DFT (PBE) gives a neutral vacancy on the Nb sublattice (V_Nb) in NbTaCN (R3m, #160) (supercell size: 28 atoms) a N(E) within ~0.4 eV of EF of 0.313 states/eV per atom.

r2SCAN+rVV10 gives L10 NiCu (P4/mmm, #123) (remark: doubtful) a N(E) within ~0.4 eV of EF of 1.051 states/eV per atom.

PBE+D3(BJ) gives P substituting for S (site 2 of 3) in ZrGeS3Se (P3m1) (16.7% P) a N(E) within ~0.4 eV of EF of 0.276 states/eV per atom.

DFT (PBEsol) gives Ni on the Co site (Ni_Co) in PdCo2 (Immm, #71) (dopant: Ni, 10%) a N(E) within ~0.4 eV of EF of 1.034 states/eV per atom, a spin polarisation near the Fermi level of -69.41 %, a total spin moment ms of the cell of 18.26 μB and a largest local magnetic moment (spin contribution) of 1.861 μB.

r2SCAN meta-GGA gives In on the Mo site (In_Mo) in MoOSe (P2_13, #198) (dopant: In, 12.5%) a N(E) within ~0.4 eV of EF of 0.718 states/eV per atom.

DFT (PBE) gives a neutral Mg vacancy in MgScB4 (Pmmm) (24-atom cell) a N(E) within ~0.4 eV of EF of 0.208 states/eV per atom.

DFT (PBE) predicts that ZrCo2Si2 (Fmmm, #69) (with -1% equibiaxial strain parallel to (110) in the ordered crystal's frame) has a N(E) within ~0.4 eV of EF of 0.581 states/eV per atom.

DFT (PBEsol) predicts that Cl on the S site (Cl_S) (site 2 of 2) in Nb2BiSbS4 (P-3m1, #164) (substitution level 1/16) (remark: doubtful) has a N(E) within ~0.4 eV of EF of 0.272 states/eV per atom.